With r²SCAN, we obtain for SiO2 (P3_121, no. 152) (alpha-quartz form, loaded perpendicular to (11-20), transverse cell dimensions held constant) a distance between the Si-O neighbours that the load stretches most (at 33.8% tensile strain) of 2.269 Å, a distance between the Si-O neighbours that the load stretches most (at 34.5% tensile strain) of 2.352 Å and a distance between the Si-O neighbours that the load stretches most (at 36% tensile strain) of 2.506 Å.